Computed values

| Crystal | Symmetry | Theory | Result |
|---|---|---|---|
| KBiSnBr6 | P42nm | r2SCAN+rVV10 | volume 37 Å³/atom |
| C11H18O3S2 | #5 | HSE06 | calculated band gap 4.2 eV |
| S3SnSr | #63 | r2SCAN | electron mass (along a) 0.16 m_e; electron mass (along b) 0.19 m_e; electron mass (along c) 0.28 m_e |
| Al3C3Cr2Ti4 | #15 | r2SCAN | electrons per atom (filled shells, C 2p) 3.3; band centre from the Fermi level (filled shells, C 2p) -4.00 eV |
| Au4Ba8Mg | #12 | r2SCAN | shear modulus 7.8 GPa; Young's modulus 20.2 GPa; Poisson ratio 0.30; density 5.54 g/cm³; hydrostatic bulk modulus 16.6 GPa; universal anisotropy index 0.64 |
| B2Mg3Rh4 | #10 | r2SCAN | colour CIELAB (L*) 79; colour CIELAB (a*) -3; colour CIELAB (b*) 5; colour CIELAB (C*) 5 |
| Ag3CuF7 | #8 | r2SCAN | calculated whole band gap of the insulating spin 2.65 eV |
| CaGa2(SeO3)4 | P-1 | r2SCAN | field gradient Vzz (Ca) 0.85 ×10²¹ V/m²; field gradient's asymmetry (Ca) 0.61; quadrupole coupling size (Ca) 0.840 MHz; highest NQR line (Ca) 0.173 MHz |
| MnTa3 | #123 | r2SCAN | volume 16 Å³/atom |
| CrCoNi2 | I-4m2 | r2SCAN | energy of formation 0.1 eV/atom |
| PmS3Sc | #62 | r2SCAN | hole mass (along b) 0.31 m_e; hole mass (along c) 1.4 m_e; hole mass (along a) 1.7 m_e |
| La2PtSn2 | #12 | r2SCAN | unscreened plasma energy of free electrons 2.18 eV; least unscreened plasma energy over polarisations 1.74 eV; lowest plasmon 12.58 eV; sunlight absorbed by an opaque piece 51 %; daylight through a 10 nm film 26 %; width of hyperbolic range 0.00 eV |
| BaPtN | P42/mmc | r2SCAN | shear modulus 43.4 GPa; Young's modulus 114 GPa; Poisson ratio 0.31; density 9.14 g/cm³; hydrostatic bulk modulus 95.8 GPa; universal anisotropy index 1.5 |
| LaP3Si | #14 | r2SCAN | band centre from the valence band top (filled shells, P 3p) -2.98 eV |
| C12H8Cl2N2O2Os | #7 | r2SCAN+rVV10 | energy above hull 218 meV/atom; cohesive energy 5.35 eV/atom; density 2.40 g/cm³; formation energy with spin-orbit coupling -0.248 eV/atom |
| O12Tm6U | #148 | r2SCAN | mean Bader charge (Tm) 2.20 e; mean Bader charge (U) 2.98 e; mean Bader charge (O) -1.35 e |